DFT results

Calculations on TiNiCu₂ (010) [P2₁/m] (film thickness 5.6 Å) with DFT (r2SCAN) yield a WF of 4.06 eV.

Calculations on MoNi₂Cu (110) [P4/mmm] (film thickness 3.7 Å) with DFT (LDA) yield an average DOS within approximately ±0.2 eV of the Fermi level of 1.350 states/eV per atom.

Calculations on SrCaGe (100) [P4/nmm] (film thickness 7.3 Å) with TASK yield a VBM depth below vacuum of 2.49 eV.

With PET-OMat-S (machine-learned potential), we obtain for a neutral vacancy on the vanadium sublattice (15-fold site) in V₃C [Pmmn] (in the carbon-rich limit, using a cell of 32 atoms) an E_form of 2.95 eV.

Calculations on substitutional nickel on the rhodium site (site 2 of 2) in Rh₃In [I4/mmm] (dopant: Ni, 16.7%) with LAK yield an average DOS within approximately ±0.4 eV of the Fermi level of 0.933 states/eV per atom, a spin polarization around the Fermi energy of -9.53 %, a net spin magnetisation per cell of 2.77 μB and a maximum site-projected spin moment of 0.825 μB.

With PET-MAD-S 1.6 (machine-learned potential), we obtain for a neutral Sn vacancy in V6AlSn [Pm-3] (32-atom cell, from the pure elements) an E_form of 3.45 eV.

With r2SCAN+rVV10, we obtain for Co₃B (100) [Pnma] (film thickness 12.7 Å) an average DOS within approximately ±0.2 eV of the Fermi level of 0.766 states/eV per atom, a spin polarization around the Fermi energy of -50.07 % and a maximum site-projected spin moment of 1.931 μB.

With hybrid DFT (HSE06), we obtain for a neutral vacancy on the phosphorus sublattice in RbPS₃ [Immm] (40-atom supercell) a computed largest energy gap near the Fermi level of 1.554 eV, a computed energy gap between occupied and unoccupied states of 1.219 eV, a net spin magnetisation per cell of 1 μB and a maximum site-projected spin moment of 0.271 μB.